SiSn<sub>4</sub>Te<sub>6</sub> [#9] | r2SCAN+rVV10 | electron density of states mass: 2.4 m_e | effective density of conduction states at 300 K: 9.5e+19 per cm³ | distance to the next conduction band: 0.00 eV | hole mass: 0.32 m_e | hole density of states mass: 0.86 m_e | effective density of valence states at 300 K: 2e+19 per cm³
Cu<sub>2</sub>S<sub>10</sub>Ti<sub>5</sub> [#2] | r²SCAN | energy of formation: -1.34 eV per atom
LaRhAs [I41md] | r²SCAN | states at the Fermi level: 0.49 per eV per atom
Ag<sub>2</sub>IrO<sub>4</sub> [#12] | r²SCAN | plasma frequency: 1.92 eV | rms Fermi velocity: 2.00 ×10⁵ m/s | resistivity times mean free path: 30.6 ×10⁻¹⁶ Ω m² | lowest plasma frequency: 1.38 eV | highest plasma frequency: 2.39 eV | resistivity times mean free path along best axis: 22.3 ×10⁻¹⁶ Ω m²
Co<sub>6</sub>FePt<sub>12</sub> [#148] | r²SCAN | states at the Fermi level per eV per atom of its element (Fe 3d): 0.48 | states at the Fermi level per eV per atom of its element (Co 3d): 0.97 | states at the Fermi level per eV per atom of its element (Pt 5d): 0.58
AgMn7O12 [Im-3] | r2SCAN+U | wavelength (dip in reflectance): 520 nm | reflectance (dip in reflectance): 18 %
Pd3Ag3Au2 [Immm] | r²SCAN | states at the Fermi level: 0.27 per eV per atom
CuPd<sub>9</sub>Zr<sub>2</sub> [#123] | r²SCAN | volume: 15.4 Å³ per atom
KGe2Se4 [Cm] | r2SCAN+rVV10 | nearest neighbours (Ge–Se): 2.29 Å | nearest neighbours (K–Se): 3.21 Å
Cl<sub>6</sub>Rb<sub>3</sub>Ti [#15] | r2SCAN+U+rVV10 | other spins edge below the valence band top: 1.67 eV | other spins edge above the conduction band bottom: 0.61 eV
GaHf<sub>4</sub>P [#97] | r²SCAN | permittivity at 633 nm (ε1): 4.5 | permittivity at 633 nm (ε2): 16
AgCCoY<sub>2</sub> [#123] | r²SCAN (remark: With all its spins parallel, the crystal lies 36 meV per spin above this order in r2SCAN, which is far less than in the model. So its spins don't follow the model, and none of these values can be relied on) | mean spins with what they induce (Co): 0.58 μB
Ag<sub>2</sub>SnZn<sub>2</sub> [#127], 119Sn Mössbauer spectrum | r²SCAN | isomer shift against CaSnO3 or SnO2 (Sn): 2.87 mm/s | quadrupole splitting (Sn): 0.78 mm/s | field gradient Vzz (Sn): -9.45 ×10²¹ V/m² | field gradient's asymmetry (Sn): 0.00
NiRhVS4 [Imma] | r²SCAN | volume: 16.5 Å³ per atom
CuPtS<sub>4</sub>Sn [#74] | r²SCAN | nearest neighbours (Cu–S): 2.29 Å | nearest neighbours (Pt–S): 2.41 Å | nearest neighbours (Sn–S): 2.54 Å
Au<sub>3</sub>ScZr<sub>2</sub> [#65] | r²SCAN | volume: 19.9 Å³ per atom
B<sub>4</sub>BaO<sub>12</sub>V<sub>3</sub> [#1] | r2SCAN+U | electron density of states mass: 9.3 m_e | effective density of conduction states at 300 K: 7.1e+20 per cm³ | distance to the next conduction band of its spin: 0.01 eV | distance to the conduction bottom of the other spin: 1.21 eV | hole mass: 12 m_e | hole density of states mass: 9.4 m_e
Mn4Ir7Ge6 [Im-3m] | r²SCAN | volume: 15.3 Å³ per atom
Bi<sub>4</sub>C<sub>3</sub>Sc<sub>10</sub> [#139] | r²SCAN | plasma frequency: 2.94 eV | rms Fermi velocity: 3.08 ×10⁵ m/s | resistivity times mean free path: 18.6 ×10⁻¹⁶ Ω m² | lowest plasma frequency: 1.74 eV | highest plasma frequency: 3.39 eV | resistivity times mean free path along best axis: 14.1 ×10⁻¹⁶ Ω m²
Si<sub>4</sub>Y<sub>3</sub> [#63] | r²SCAN | absorption of a small sphere in water (400 to 700 nm): 13 μm²/μm³ | absorption of a small sphere in water (700 to 1350 nm): 4.0 μm²/μm³
F<sub>16</sub>Ga<sub>2</sub>Sr<sub>5</sub> [#68] | r²SCAN | distance to the next valence band: 0.00 eV
As<sub>4</sub>Pd<sub>4</sub>Ti<sub>2</sub>Zr [#6] | r²SCAN | electrons per atom (filled shells, As 4s): 1.6 | band centre from the Fermi level (filled shells, As 4s): -12.00 eV | electrons per atom (filled shells, As 4p): 3.7 | band centre from the Fermi level (filled shells, As 4p): -4.09 eV
ordered Zr<sub>0.5</sub>Ti<sub>0.5</sub>W<sub>2</sub> [#216] | r²SCAN | computed band gap with spin-orbit coupling: 0.00 eV
Pd<sub>2</sub>Sn<sub>3</sub> [#194] | r²SCAN | states at Fermi level with spin-orbit coupling: 0.30 per eV per atom